chalcopyrite InAlAs2 (space group I-42d, tetragonal)
functional: r2SCAN+rVV10
electron effective mass: 0.09 electron masses

Sr2CePaO6 (space group P21/c, monoclinic)
functional: r²SCAN
electron mass (at 13° from a): 15 m_e
electron mass (at 13° from the normal to the ab plane): 42 m_e

HfTaNbIr (space group F-43m)
functional: r²SCAN
states at Fermi level with spin-orbit coupling: 0.82 per eV per atom
cohesive energy with spin-orbit coupling: 7.07 eV/atom

Mn4Co8GeSi3 (space group R-3m, rhombohedral)
functional: r²SCAN
nearest neighbours (Mn–Co): 2.40 Å
nearest neighbours (Co–Si): 2.41 Å
nearest neighbours (Co–Ge): 2.44 Å